Simulation summary

## Ni₈In₂Sb (C2/m, no. 12)
DFT-r2SCAN results
electrons per atom (filled shells, Sb 5s): 1.6
band centre from the Fermi level (filled shells, Sb 5s): -11.02 eV
electrons per atom (filled shells, Sb 5p): 3.6
band centre from the Fermi level (filled shells, Sb 5p): -5.18 eV

## Y3Au2 (P4/mbm)
DFT-r2SCAN results
electrons per atom (filled shells, Y 4d): 2.1
band centre from the Fermi level (filled shells, Y 4d): -1.85 eV
electrons per atom (filled shells, Au 5d): 9.5
band centre from the Fermi level (filled shells, Au 5d): -5.10 eV

## ZnMnSiO4 (Cmcm)
r2SCAN+U results
electrons per atom (filled shells, O 2p): 5.2
band centre from the valence band top (filled shells, O 2p): -4.15 eV

## LiAuS (Fddd, no. 70)
DFT-r2SCAN results
electrons per atom (filled shells, Au 5d): 9.6
band centre from the valence band top (filled shells, Au 5d): -3.18 eV
electrons per atom (filled shells, S 3p): 5.0
band centre from the valence band top (filled shells, S 3p): -3.08 eV

## scandium thiophosphate (P2₁/c, no. 14)
r2SCAN+rVV10 results
electrons per atom (filled shells, Sc 3d): 1.6
electrons per atom (filled shells, P 3p): 2.8
electrons per atom (filled shells, S 3p): 4.6
band centre from the valence band top (filled shells, S 3p): -2.45 eV

## Li₃Ce₂ZrSe₆ (C2/m, no. 12)
DFT-r2SCAN results
electrons per atom (filled shells, Ce 5d): 1.8
electrons per atom (filled shells, Ce 4f): 1.3
band centre from the valence band top (filled shells, Ce 4f): -0.55 eV
electrons per atom (filled shells, Zr 4d): 2.7
electrons per atom (filled shells, Se 4p): 4.8
band centre from the valence band top (filled shells, Se 4p): -3.51 eV

## K₃SrNp₂O₉ (P3m1, no. 156)
r2SCAN+U results
electrons per atom (filled shells, O 2p): 4.7
band centre from the valence band top (filled shells, O 2p): -1.80 eV

## Pd₆ScO₈ (Fm3̄m, no. 225)
DFT-r2SCAN results
electrons per atom (filled shells, Pd 4d): 8.5
band centre from the Fermi level (filled shells, Pd 4d): -2.13 eV
electrons per atom (filled shells, Sc 3d): 1.1
band centre from the Fermi level (filled shells, Sc 3d): -4.08 eV
electrons per atom (filled shells, O 2p): 4.9
band centre from the Fermi level (filled shells, O 2p): -4.24 eV

## Sr2B2O5 (P21/c)
DFT-r2SCAN results
electrons per atom (filled shells, B 2p): 1.1
band centre from the valence band top (filled shells, B 2p): -4.07 eV
electrons per atom (filled shells, O 2p): 5.1
band centre from the valence band top (filled shells, O 2p): -2.33 eV

## SrMgBi2 (P4/nmm)
r2SCAN+rVV10 results
electrons per atom (filled shells, Bi 6s): 1.8
band centre from the Fermi level (filled shells, Bi 6s): -10.82 eV
electrons per atom (filled shells, Bi 6p): 4.3
band centre from the Fermi level (filled shells, Bi 6p): -2.30 eV

## K₆PtAs₂ (R3̄m, no. 166)
r2SCAN+rVV10 results
electrons per atom (filled shells, K 3p): 6.0
band centre from the Fermi level (filled shells, K 3p): -15.64 eV
electrons per atom (filled shells, Pt 5d): 9.4
band centre from the Fermi level (filled shells, Pt 5d): -2.17 eV
electrons per atom (filled shells, As 4s): 1.8
band centre from the Fermi level (filled shells, As 4s): -9.89 eV

## CuP₄S₃I (Cmce, no. 64)
r2SCAN+rVV10 results
electrons per atom (filled shells, Cu 3d): 9.7
band centre from the valence band top (filled shells, Cu 3d): -2.07 eV
electrons per atom (filled shells, P 3p): 3.2
electrons per atom (filled shells, S 3p): 4.3
electrons per atom (filled shells, I 5p): 5.5
band centre from the valence band top (filled shells, I 5p): -2.02 eV

## Mg₅In₅Ga₂ (C2/m, no. 12)
DFT-r2SCAN results
electrons per atom (filled shells, In 5s): 1.4
band centre from the Fermi level (filled shells, In 5s): -5.26 eV
electrons per atom (filled shells, In 5p): 2.5
band centre from the Fermi level (filled shells, In 5p): -3.26 eV
electrons per atom (filled shells, Ga 4s): 1.5
band centre from the Fermi level (filled shells, Ga 4s): -5.48 eV

## MnSn₂(BO₃)₂ (C2/m, no. 12)
r2SCAN+U+rVV10 results
electrons per atom (filled shells, B 2p): 1.0
band centre from the valence band top (filled shells, B 2p): -5.85 eV
electrons per atom (filled shells, O 2p): 5.0
band centre from the valence band top (filled shells, O 2p): -4.20 eV

## Ti3Mn4Ga (P4/mmm)
DFT-r2SCAN results
electrons per atom (filled shells, Ga 4p): 2.7
band centre from the Fermi level (filled shells, Ga 4p): -3.55 eV

## C₁₇H₈AgF₃N₂O₃S (P1̄, no. 2)
r2SCAN+rVV10 results
electrons per atom (filled shells, N 2p): 3.6
band centre from the valence band top (filled shells, N 2p): -4.55 eV
electrons per atom (filled shells, H 1s): 0.7
band centre from the valence band top (filled shells, H 1s): -5.94 eV
electrons per atom (filled shells, S 3p): 1.4
band centre from the valence band top (filled shells, S 3p): -6.69 eV

## Y₃RhPt₂Al₂Sn (Amm2, no. 38)
DFT-r2SCAN results
electrons per atom (filled shells, Al 3p): 2.2
band centre from the Fermi level (filled shells, Al 3p): -2.80 eV
electrons per atom (filled shells, Sn 5s): 1.3
band centre from the Fermi level (filled shells, Sn 5s): -7.87 eV
electrons per atom (filled shells, Sn 5p): 2.9
band centre from the Fermi level (filled shells, Sn 5p): -2.97 eV

## SeS2 (C2)
r2SCAN+rVV10 results
electrons per atom (filled shells, Se 4p): 4.0
band centre from the valence band top (filled shells, Se 4p): -3.26 eV
electrons per atom (filled shells, S 3p): 4.1
band centre from the valence band top (filled shells, S 3p): -3.75 eV

## BaBe₂(BO₃)F₃ (P6₃, no. 173)
DFT-r2SCAN results
electrons per atom (filled shells, Ba 5p): 5.9
band centre from the valence band top (filled shells, Ba 5p): -8.78 eV
electrons per atom (filled shells, B 2p): 1.1
band centre from the valence band top (filled shells, B 2p): -4.02 eV
electrons per atom (filled shells, O 2p): 5.0
band centre from the valence band top (filled shells, O 2p): -2.63 eV

## La₅YAu₆ (Immm, no. 71)
DFT-r2SCAN results
electrons per atom (filled shells, Au 5d): 9.6
band centre from the Fermi level (filled shells, Au 5d): -4.88 eV

## TiPdPtIn (F4̄3m, no. 216)
DFT-r2SCAN results
electrons per atom (filled shells, In 5s): 1.2
band centre from the Fermi level (filled shells, In 5s): -6.83 eV
electrons per atom (filled shells, In 5p): 2.5
band centre from the Fermi level (filled shells, In 5p): -3.71 eV

## Sr₂Pt₄Ga₃P (P4̄m2, no. 115)
DFT-r2SCAN results
electrons per atom (filled shells, P 3p): 3.7
band centre from the Fermi level (filled shells, P 3p): -4.17 eV

## Hf2CoGe2 (C2/m)
DFT-r2SCAN results
electrons per atom (filled shells, Hf 5d): 3.1
band centre from the Fermi level (filled shells, Hf 5d): -2.51 eV
electrons per atom (filled shells, Co 3d): 8.0
band centre from the Fermi level (filled shells, Co 3d): -1.78 eV
electrons per atom (filled shells, Ge 4s): 1.3
band centre from the Fermi level (filled shells, Ge 4s): -9.50 eV

## VRhIr (Cmcm, no. 63)
DFT-r2SCAN results
electrons per atom (filled shells, V 3d): 3.8
band centre from the Fermi level (filled shells, V 3d): -2.03 eV
electrons per atom (filled shells, Rh 4d): 8.2
band centre from the Fermi level (filled shells, Rh 4d): -3.11 eV
electrons per atom (filled shells, Ir 5d): 7.9
band centre from the Fermi level (filled shells, Ir 5d): -3.52 eV

## KBiSnS₃ (P2₁/m, no. 11)
r2SCAN+rVV10 results
electrons per atom (filled shells, K 3p): 6.0
band centre from the valence band top (filled shells, K 3p): -13.52 eV
electrons per atom (filled shells, Bi 6s): 2.0
band centre from the valence band top (filled shells, Bi 6s): -9.78 eV
electrons per atom (filled shells, Bi 6p): 2.2
electrons per atom (filled shells, Sn 5s): 1.8

## Mg₂PtNpO₈ (Cmmm, no. 65)
DFT-r2SCAN results
electrons per atom (filled shells, Pt 5d): 7.1
band centre from the Fermi level (filled shells, Pt 5d): -5.25 eV
electrons per atom (filled shells, Np 6d): 1.6
band centre from the Fermi level (filled shells, Np 6d): -4.17 eV
electrons per atom (filled shells, Np 5f): 3.6
band centre from the Fermi level (filled shells, Np 5f): -1.79 eV

## Ca₂La₂Ir (P4/mmm, no. 123)
DFT-r2SCAN results
electrons per atom (filled shells, La 5d): 2.3
band centre from the Fermi level (filled shells, La 5d): -1.73 eV
electrons per atom (filled shells, La 4f): 0.2
band centre from the Fermi level (filled shells, La 4f): -2.04 eV
electrons per atom (filled shells, Ir 5d): 8.1
band centre from the Fermi level (filled shells, Ir 5d): -2.86 eV

## La₂MgPtO₆ (R3̄, no. 148)
DFT-r2SCAN results
electrons per atom (filled shells, La 5d): 1.2
band centre from the valence band top (filled shells, La 5d): -3.33 eV
electrons per atom (filled shells, La 4f): 0.2
band centre from the valence band top (filled shells, La 4f): -2.44 eV
electrons per atom (filled shells, Pt 5d): 7.6
band centre from the valence band top (filled shells, Pt 5d): -3.77 eV

## Ba2Cu2NiF12 (P-1)
r2SCAN+U results
electrons per atom (filled shells, F 2p): 5.7
band centre from the valence band top (filled shells, F 2p): -3.00 eV

## Y2Rh12As7 (P-3)
DFT-r2SCAN results
electrons per atom (filled shells, Y 4d): 2.0
band centre from the Fermi level (filled shells, Y 4d): -3.25 eV
electrons per atom (filled shells, Rh 4d): 8.3
band centre from the Fermi level (filled shells, Rh 4d): -2.92 eV
electrons per atom (filled shells, As 4s): 1.5
band centre from the Fermi level (filled shells, As 4s): -12.69 eV

## Ba₂RhPd₃Bi₄ (P4̄m2, no. 115)
r2SCAN+rVV10 results
electrons per atom (filled shells, Bi 6s): 1.8
band centre from the Fermi level (filled shells, Bi 6s): -11.22 eV
electrons per atom (filled shells, Bi 6p): 3.6
band centre from the Fermi level (filled shells, Bi 6p): -3.02 eV

## Sr₄ZrTi₃O₁₂ (Pmmm, no. 47)
DFT-r2SCAN results
electrons per atom (filled shells, Zr 4d): 1.8
band centre from the valence band top (filled shells, Zr 4d): -3.52 eV
electrons per atom (filled shells, Ti 3d): 2.0
band centre from the valence band top (filled shells, Ti 3d): -3.28 eV
electrons per atom (filled shells, O 2p): 5.1
band centre from the valence band top (filled shells, O 2p): -2.23 eV